Calculated properties

PBEsol gives LaZnSn$_{2}$ [No. 11] an avg. 1NN shell distance (Sn site) of 2.748 Å.
r²SCAN predicts that Co$_{2}$CuSn$_{4}$ [No. 12] has an avg. 1NN shell distance (Sn site) of 3.031 Å.
r²SCAN gives Sn$_{7}$Ga$_{2}$O$_{6}$ [No. 12] an avg. 1NN shell distance (Sn site) of 2.363 Å.
r²SCAN predicts that ZnSn2O5 [C2/c] has an avg. 1NN shell distance (Sn site) of 2.016 Å.
r²SCAN gives Sn$_{4}$Te$_{5}$S [No. 12] (remark: doubtful: the result may have an error that comes from the set-up or the analysis) an avg. 1NN shell distance (Sn site) of 3.024 Å.
rev-vdW-DF2 gives Sn$_{2}$VS$_{4}$Te$_{2}$ [No. 8] an avg. 1NN shell distance (Sn site) of 2.723 Å.
rVV10 predicts that CI$_{3}$F$_{3}$Sn [No. 12] has an avg. 1NN shell distance (Sn site) of 2.275 Å.
PBEsol predicts that GeSn$_{8}$C [No. 8] has an avg. 1NN shell distance (Sn site) of 2.714 Å.